Simulation summary

amorphous SiO2 bearing 4.1 OH per nm², with adsorbed WCl5, non-dissociative adsorption, θ = 0.69 nm⁻² by r2SCAN+rVV10 (remark: this method missed its lab check; one small patch, and a learned potential made the glass; the surface is metastable, as it has a lower form) -> adsorption energy, negative when adsorption is favourable -1.14 eV